{"formula": "MoSi2", "sg": "I4/mmm", "case": "cleavage through a sheet of W on Mo sites in the (001) plane, C11b structure, 2.44 W per nm² or 1 per 4 primitive cells of the plane, neutral cell, cut between atomic planes 1.33 Å apart, with Si outermost on both sides", "xc": "r²SCAN", "remark": "not checked against measurements", "change in rigid work of separation per W atom relative to the pure crystal [eV]": 0.12, "ideal cleavage strength (rigid separation) [GPa]": 35.7, "relative change in cohesive strength (peak traction) vs. the pure crystal [%]": 0.9}
{"formula": "cobalt disilicide", "sg": "Fm-3m, #225", "case": "brittle cleavage along a (111) sheet of W solutes occupying Co lattice sites, fluorite prototype, 2.05 W/nm² or 1 per 4 primitive cells in the plane, uncharged cell, cleavage between planes with d = 1.53 Å, Si outermost on both fracture surfaces", "xc": "RPBE on rescaled r2SCAN geometries", "remark": "not checked against measurements", "change in rigid work of separation per W atom relative to the pure crystal [eV]": -0.21, "maximum traction under rigid separation (estimated at the r2SCAN peak-traction opening) [GPa]": 24.7, "relative change in cohesive strength vs. the pure crystal (estimated at the r2SCAN peak-stress separation) [%]": -1.9}